Calculated properties

- gas-phase reaction Sc(SiH3)3 → Sc(SiH3)2 + SiH3: PBE0-D3(BJ) Sc-Si distance to the leaving ligand in the reactant 2.722 Å, total Wiberg-Mayer bond order to the leaving ligand 0.83, relaxed force constant of the bond that breaks 94 N/m, Bader charge on the leaving ligand in the reactant -0.56 e, electronic dissociation energy to unrelaxed fragments 221 kJ/mol
- interstitial N at the coincidence interface of tetragonal MoSi2(110) with Ru(0001), one solute atom per 1.24 nm², matched at 7:19 surface cells, rotated by 4.2°, Ru strained by 1.6% and 1.3%: DFT-PBEsol (remark: not checked against measurements; an idealized interface, with no sites tried inside the Ru) segregation energy from an interstitial site in bulk MoSi2 (negative if bound) (most stable site) -2.42 eV
- S–Nb pair (neutral atoms, isolated), lowest-lying state found, measured from the free-atom dissociation limit: scalar-relativistic PBE0 (remark: not checked against measurements) interaction energy (0.5 Å apart) 1225.7 eV, interaction energy (0.6 Å apart) 701.7 eV, interaction energy (0.7 Å apart) 434.7 eV, interaction energy (0.8 Å apart) 278.3 eV, interaction energy (0.9 Å apart) 178.0 eV, interaction energy (1 Å apart) 112.7 eV
- layered hexagonal (held flat) AlN with Mg on 25% of the cation sites and Ta on 12.5% of the cation sites, clamped to the wurtzite phase's (0001) plane at -1% biaxial strain, one quasi-random Al30Mg12Ta6N48 cell: r2SCAN+rVV10 effective coordination number of N 3.6, mean bond length of N 1.869 Å
- (Ca, Si)-codoped w-GaN with Ca on 4.17% and Si on 4.17% of cation sites, fully relaxed, single Ga44Ca2Si2N48 SQS: r2SCAN+rVV10 (remark: not checked against measurements) static permittivity perpendicular to c (at fixed strain) 9.72, static permittivity along c (at fixed strain) 10.69
- amorphous In-Ga-Zn oxide (In:Ga:Zn = 2:3:1), O atom (bonded to 1 In and 2 Ga; 2.82 Å from the defect) at an O vacancy (charge +2; the missing O was bonded to 1 In and 2 Ga; nearest metals In at 2.1 Å, Ga at 2.3 Å, Ga at 2.5 Å, Ga at 2.6 Å and Ga at 3.5 Å): DFT (r2SCAN) (remark: such values missed their lab check; a learned potential made the glass; the sign means little, as η is near 1) quadrupole coupling C_Q of ¹⁷O 5.52 MHz, field-gradient asymmetry η 0.98
- Si(nPr)Cl3 adsorbed on bare W(110), undissociated, 0.88 molecules/nm²: r2SCAN+rVV10 (remark: at best metastable, as a reacted form is lower in r2SCAN+rVV10) deformation energy of the surface 0.08 eV, deformation energy of the adsorbate 0.06 eV, interaction energy of the deformed adsorbate and surface -1.12 eV, nonlocal dispersion term of the adsorption energy -0.66 eV
- SiO2(101) surface (α-cristobalite) bearing 4.9 OH/nm² as single silanols, reaction Ge-O-H* + Hf(NMe2)4 → Ge-O-Hf(NMe2)3* + HNMe2 (next cycle's ligand exchange; following O-H* + GeCl4 → O-GeCl3* + HCl and then O-GeCl3* + H2O → O-GeCl2(OH)* + HCl and then O-GeCl2(OH)* + H2O → O-GeCl(OH)2* + HCl and then O-GeCl(OH)2* + H2O → O-Ge(OH)3* + HCl; the grafted Ge is bonded to one O of the surface), lateral cell area of 1.63 nm²: r2SCAN+rVV10 (remark: this method missed its lab check on barriers; a barrierless path may exist; a lower path may exist; includes a rearrangement after desorption) overall barrier (largest rise from any state to a later one, desorption included) 0.26 eV
- wurtzite GaN with Mg on 8.33% of the cation sites and Si on 8.33% of the cation sites, (0001) film at 0% biaxial strain, one quasi-random Ga40Mg4Si4N48 cell: r2SCAN+rVV10 volume per cation site 22.44 Å³, c/a ratio 1.628, mean internal parameter u 0.3772, mean in-plane stress (positive if tensile) 0.0 GPa
- the gas-phase dissociative ionization e⁻ + AsOCl3 → AsOCl2 + Cl⁺ + 2 e⁻: B2GP-PLYP-D3(BJ)//ωB97X-D3(BJ) (remark: not checked against measurements) thermochemical threshold energy at 0 K 15.83 eV
- c-In2O3, Al atom occupying an In lattice site, In site with S6 symmetry, neutral charge state, defect concentration 1 × 10²⁰ cm⁻³: PBEsol (partly with r2SCAN force constants) + T-matrix and Boltzmann transport (remark: the same calculation in r2SCAN missed its lab check) lattice thermal conductivity at 200 K 20.1 W/(m K), lattice thermal conductivity at 400 K 8.83 W/(m K), lattice thermal conductivity at 600 K 5.92 W/(m K)
- Ru(0001) surface with a monolayer of hydrogen adsorbed at fcc hollow sites, O atom (in CHOS; bonded to C) of reacted COS (turned into CHOS (with H from the slab, on Ru)), coverage = 0.99/nm2: PBEsol ΔSCF on r2SCAN+rVV10 geometries (remark: its lab check passed, but had no case like this; other products may be lower; a charge-transfer final state, so the main line may lie higher) core-level O 1s binding energy (from the Fermi level, calibrated to one measured line) 531.33 eV
- SiH4 on the bare (110) surface of rutile SnO2, coverage 0.78 per nm², reacted: split into SiH3 (on O) and H (on O), 1 Si-H bond opened: r2SCAN+rVV10 (remark: not checked against measurements; electrons probably enter the slab's conduction band, so it's sensitive to the cell and method; depends on the slab's thickness; other products may be lower) reactive adsorption energy from the gas (negative if exothermic) -2.98 eV
- reaction 3 MoO2Cl2(g) + 4 H2(g) → Mo(s) + 2 MoOCl3(g) + 4 H2O(g): ωB97M-V with measured sublimation enthalpies (remark: this method missed its lab check) reaction enthalpy at 298 K -1.81 eV
- reaction Al(hfac)I* → Al(hfac)* + I* on Al-terminated θ-CuAl2(001), hfac: hexafluoroacetylacetonate: rev-vdW-DF2 (remark: this method missed its lab check) activation barrier from the adsorbed reactant 0.64 eV
- gas-phase reaction InCl2I → InCl2 + I: a collision-limit estimate on CCSD(T)//PBE0-D3(BJ) (remark: not checked against measurements) log10 of an upper bound on the high-pressure rate constant in s⁻¹ (200 °C) -11.6, log10 of an upper bound on the high-pressure rate constant in s⁻¹ (300 °C) -6.6, log10 of an upper bound on the high-pressure rate constant in s⁻¹ (400 °C) -3.2
- thermal-mode ALD Rh on Rh(111) (precursor: Rh(2,4-pentanedionate)(CO)2, co-reactant: O2), doses: 10 Pa for 2 s then 100 Pa for 10 s, with 5 s purges, acac: acetylacetonate: a mean-field microkinetic model on RPBE//rev-vdW-DF2 (worse than guessing on published processes) (remark: this model missed its lab check; depends on steps whose barriers are unknown; the model has no sink for the precursor's carbon, so any that stays limits growth; self-limited growth; the outcome rests on a by-product's vapour pressure, which is very unsure) net Rh growth per cycle (400 °C) 0.80 atoms/nm²
- a-SiCN:H with 21 at.% H (modeled as Si46N32C26H28), one CH4 molecule, lowest-energy interstitial site of one cell, centre 2.46 Å from the nearest pristine host atom, shortest nonbonded contact H···H 2.21 Å: r2SCAN on r2SCAN+rVV10 geometries (remark: not checked against measurements; the glass is a bond-switching model; for the intact gas, which may also react with the glass) solution energy (from the free gas, negative if bound) -0.10 eV
- H adatom on the Ir(111) surface with an initial CO areal density of 7.8 nm⁻², lateral cell area: 1.03 nm²: RPBE//rev-vdW-DF2 (remark: the same calculation in rev-vdW-DF2 missed its lab check on clean surfaces) formation energy (against H2(g)) -0.19 eV, change in adsorption energy from the clean surface (positive if weaker) 0.19 eV
- one Al atom on defect-free freestanding single-layer 1H-WSe2: rev-vdW-DF2 on r2SCAN+rVV10 geometries (remark: the same calculation in r2SCAN+rVV10 missed its lab check) binding energy (at its deepest site, against the free atom, positive if bound) 0.89 eV, energy relative to the free atom (at the transition state for passing through) 1.67 eV
- amorphous In-Ga-O with In:Ga = 1:5, O atom (bonded to 3 Ga at 1.78 to 1.99 Å), non-defective cell, melt-quench realization 2: r2SCAN with semicore states (remark: such values missed their lab check; a learned potential made the glass) quadrupole coupling C_Q of ¹⁷O 5.89 MHz
- amorphous Al2O3 surface with an OH density of 7.2 nm⁻², 3-hexyne adsorbed, slab cell with a surface area of 1.11 nm²: r2SCAN+rVV10 (remark: not checked against measurements; includes a surface proton's move; one patch of a glass that a learned potential made; the slab has a lower form) molecular adsorption energy (negative if bound) -0.84 eV
- Zr in P63/mmc, slip by 1/3[-12-10] on (10-10): RPBE on r2SCAN geometries (remark: not checked against measurements) unstable stacking fault energy (relaxed only along the normal) 225 mJ/m²
- SiH2I* → SiH2* + I* on the Si-terminated NbSi2(10-12) surface: harmonic transition-state theory on optB88-vdW//rev-vdW-DF2 (remark: the same calculation in rev-vdW-DF2 missed its lab check on barriers; a bond is so stretched that an adsorbate may be little more than its pieces; the saddle has no imaginary mode on a rigid slab) log10 of the forward rate constant in s⁻¹ (200 °C) 12.2, log10 of the forward rate constant in s⁻¹ (300 °C) 12.2, log10 of the forward rate constant in s⁻¹ (400 °C) 12.2
- electron attachment to an isolated SiCl3(OCH2CF3) molecule with dissociation into neutral SiCl3 and the OCH2CF3⁻ anion: ωB97M-V//ωB97X-D3(BJ) (remark: not checked against measurements) thermochemical threshold energy at 0 K 2.58 eV
- Hf0.5Zr0.5O2:(Gd,Nb) in the polar Pca2₁ phase, on 12.5% and 12.5% of cation sites respectively, fully relaxed, single Hf12Zr12Gd4Nb4O64 SQS: r2SCAN+rVV10 mean Born effective charge of Gd 4.06 e, mean Born effective charge of Hf 5.29 e, mean Born effective charge of Zr 5.39 e, mean Born effective charge of Nb 6.24 e, mean Born effective charge of O -2.65 e
- cyclo[C(CHCH2)CHCHCHCH](ads) → cyclo[C(CCH2)CHCHCHCH](ads) + H(ads) on the Ni-terminated (100) surface of δ-Ni2Si, indexed with b < a < c: optB88-vdW//rev-vdW-DF2 (remark: the same calculation in rev-vdW-DF2 missed its lab check) activation barrier from the adsorbed reactant 1.20 eV
- C6H6 adsorbed on Cu(111): r2SCAN+rVV10//rev-vdW-DF2 (remark: the same calculation in rev-vdW-DF2 missed its lab check) adsorption energy (negative if bound) -0.81 eV, formation energy (against CH4(g) and H2(g)) 6.46 eV
- gas-phase ligand exchange between TiF4 and Al(CH3)3 to form Ti(CH3)F3 and Al(CH3)2F: CCSD(T)//ωB97X-D3(BJ) (remark: not checked against measurements; its basis overbinds saddles with such heavy atoms, so the barrier is probably too low) transition-state enthalpy at 298 K (relative to the separated reactants, singlet path, step 2 of 2) -54.8 kJ/mol
- gas-phase dissociative electron attachment e⁻ + SnMe3F → SnMe3 + F⁻: ωB97M-V//ωB97X-D3(BJ) (remark: not checked against measurements) thermochemical threshold energy at 0 K 2.00 eV
- Si in Fd-3m, In on Si's site at the 90° Shockley partial, Burgers vector 1/6⟨112⟩, line along ⟨110⟩, glide plane (111), core structure: glide set, with the single-period reconstruction, one defect per 15.4 Å of line: dielectric-dependent r2SCAN hybrid on r2SCAN geometries (remark: the same calculation in r2SCAN missed its lab check) binding energy to the dislocation (positive if they attract, charge -1) 0.73 eV
- V_O + 2 H near the a-HfO2/a-InGaZnO4 interface, within non-crystalline HfO2, 0.0 Å from interface no. 1: DFT (r2SCAN) (remark: one site in one model; one charge is only metastable; the glass itself may hold the carrier; the passivant doesn't stay bonded at the defect; includes a wider rearrangement of the stack; its depth differs with its charge; the same calculation in HSE06 missed its lab check) transition level above valence band of amorphous InGaZnO4 (+4/+2) 2.44 eV